Computed values

- SnRb2BrI3 (I4mm): r²SCAN heat of formation -1.4 eV atom⁻¹
- HfPdNiGa (F-43m): MS-B86bl heat of formation -0.7 eV atom⁻¹
- C10H12As2O8S2 (P-1): SevenNet-0+D3(BJ) (machine-learned potential) heat of formation -0.5 eV atom⁻¹
- Ta5Sb (P-62m): HSE (remark: doubtful: it includes the strain energy of another functional's geometry) heat of formation 0.1 eV atom⁻¹
- Zr4V4SiGe3 (Pm): BLYP (remark: doubtful: it includes the strain energy of another functional's geometry) heat of formation -0.5 eV atom⁻¹
- GaIr2W (P4/mmm): RPA@r2SCAN heat of formation -0.4 eV atom⁻¹
- Fe2Si8As3P5 (P1), P1 ordering, 42% unlike pairs: LAK (remark: doubtful: it includes the strain energy of another functional's geometry) heat of formation 0.0 eV atom⁻¹
- Ca2MoAgO6 (C2/m): GGA-PBEsol heat of formation -2.1 eV atom⁻¹
- AlInTi2 (P4/mmm): AM05 heat of formation -0.3 eV atom⁻¹
- HgMn4S4Te (Cm): MACE-MPA-0 (machine-learned potential) heat of formation -0.4 eV atom⁻¹
- Pd3Se2 (R32): SCAN+rVV10 heat of formation -0.3 eV atom⁻¹
- Ag2GeS2Te (Imm2): DFT-LDA (remark: doubtful: it includes the strain energy of another functional's geometry) heat of formation -0.1 eV atom⁻¹